Calculations on ordered Sn0.25Ge0.75 [No. 122] with HSE06 (remark: doubtful) yield a calculated VBM–CBM gap of 0.23 eV. With mTASK, we obtain for the (100) surface plane of MgHgZnS3 [No. 44] (film 7.9 angstroms in thickness) an E_vac − E_VBM of 5.94 eV. With HSEsol, we obtain for the (001) surface plane of epsilon-Cu3Sn [No. 59] (film 4.8 angstroms in thickness) (remark: doubtful: it includes the strain energy of another functional's geometry) an E_surf of 0.96 J/m2. With PET-MAD-S 1.6 (machine-learned potential), we obtain for the (010) surface plane of Mg2Ir2Al [No. 71] (film 11.1 angstroms in thickness) an E_surf of 2.21 J/m2.